First-principles data

InAl2N3 (Cmc21) | PBEsol, for one domain at 0 K | size of the longitudinal piezoelectric coefficient d along c: 6.6 pC/N
stillwellite-type BaBAsO5 | r2SCAN, for one domain at 0 K | size of the longitudinal piezoelectric coefficient d along c: 0.0 pC/N
B3 magnesium monoxide | r2SCAN, for one domain at 0 K | size of the longitudinal piezoelectric coefficient d along c: 0.0 pC/N
LiNiCoF6 (P4_2nm) | r2SCAN+U, for one domain at 0 K | size of the longitudinal piezoelectric coefficient d along c: 0.8 pC/N
Li4Mn3Fe(BO3)4 (P1) | r2SCAN+U, for one domain at 0 K | size of the longitudinal piezoelectric coefficient d along c: 5.8 pC/N
Ba4Lu6O13 (Iba2) | r2SCAN, for one domain at 0 K | size of the longitudinal piezoelectric coefficient d along c: 0.4 pC/N
MgCd3S4 (P-43m) | r2SCAN+rVV10, for one domain at 0 K | size of the longitudinal piezoelectric coefficient d along c: 0.0 pC/N